First-principles data

- Zn2OSe (I-42d), As on the Se site, 1/8 substitution: MS1 net spin moment of the cell 1 μB, largest spin moment on one atom 0.247 μB